Calculated properties

InGaZnO$_{4}$ in the amorphous state, In atom (neighbours O at 2.04, 2.07, 2.08, 2.19 and 2.27 Å; nearest metal Ga at 2.92 Å; 2.31 Å from the defect) at an O vacancy (charge +2; the missing O was bonded to 2 In and 1 Ga; nearest metals In at 2.3 Å, Ga at 2.9 Å, In at 3.0 Å, Ga at 3.7 Å and Ga at 3.8 Å) | HSE06 on r2SCAN geometries (remark: such values missed their lab check, which had only other elements; a learned potential made the glass) | quadrupole coupling C_Q of ¹¹⁵In: -323 MHz | field-gradient asymmetry η: 0.49